| formula | space group | functional | remark | ΔEf [eV per atom] |
|---|---|---|---|---|
| Cu5Sc | F-43m, #216 | PET-MAD-S 1.6 (machine-learned potential) | - | -0.2 |
| TaPt2S2Se4 | P3m1 | r²SCAN+rVV10 | - | -0.6 |
| Au3Sb2 | Ibam, #72 | BEEF-vdW | doubtful: it includes the strain energy of another functional's geometry | 0.0 |
| Ba4H10Sn | I4/m, #87 | DFT-HSE06 | - | -0.3 |
| ScNiNS | P4/mmm | DFT-r2SCAN | doubtful: a missing or small moment may come from starting with too little spin, or none | -1.0 |
| Co4GaPt4 | I4/mmm, #139 | MACE-MPA-0 (machine-learned potential) | - | -0.2 |
| Al2Cd3O6 | R3m, #160 | DFT-HSE06 | doubtful: it includes the strain energy of another functional's geometry | -1.8 |
| CrTe2 (chromium ditelluride) | C2/m, #12 | rev-vdW-DF2 | - | -0.2 |
| Ga2STe2 | C2/m, #12 | rev-vdW-DF2 | - | -0.4 |
| CaHfNb2O8 | I-4m2, #119 | SCAN+rVV10 | doubtful: it includes the strain energy of another functional's geometry | -3.2 |
| La2GaAl4Si | Amm2 | optB86b-vdW | - | -0.5 |
| ordered Hf0.6Zr0.4S0.2Se1.8 | P3m1, #156 | PET-OMat-S+D3(BJ) (machine-learned potential) | - | -1.4 |